Computed values

[r²SCAN] Cu3Si (I4/mmm), (112) surface, ending in Cu3Si over Cu3Si: surface energy = 1.16 J/m²